First-principles data

formula, space group, method, bulk modulus B_0 [GPa]
FeZn8, I4/mmm, r²SCAN, 103